{"compound": "Zr-Pd-Au compound Zr2PdAu", "space_group": "Pmc21", "method": "r2SCAN meta-GGA", "C11 [GPa]": 212, "C12 [GPa]": 122, "C13 [GPa]": 127, "C22 [GPa]": 216, "C23 [GPa]": 124, "C33 [GPa]": 148}
{"compound": "BaZn3Sn4O12", "space_group": "Im-3", "method": "r2SCAN shifted to the HSE06 gap", "long-wavelength refractive index": 2.01, "high-frequency dielectric constant": 4.03, "index of refraction at 589 nm": 2.06, "Vd": 27, "direct optical absorption onset E_onset at 1 μm⁻¹ [eV]": 3.63, "theoretical offset of the absorption onset above the band gap [eV]": 0.67}